Compound; Symmetry; System; Method; Ionization energy [eV]
barium hexafluorostannate(001) surface; Fm-3m, #225; 4.5-Å-thick slab; LDA; 8.68
SrZn2F6(11-20) surface; P-31m, #162; 8.0-Å-thick slab; HSE06; 9.34
Al5P2As3; C2; (100) surface, 4.4 Å film; HSE06; 5.07
RbIrPoO6(11-20) surface; P312, #149; 5.5-Å-thick slab; mBEEF; 6.10
CdHg2SeTe2(010) surface; Cmc21, #36; 7.8-Å-thick slab; HSE06; 5.62
Ba4GeBr4(010) surface; C2/m, #12; 9.5-Å-thick slab; HSE06; 2.61
Cu2SnCl6; R-3, #148; 2D sheet, number of layers: 2; vdW-DF-cx; 6.03
Cd5ZnO6(010) surface; C2/m, #12; 14.7-Å-thick slab; HSE06; 5.19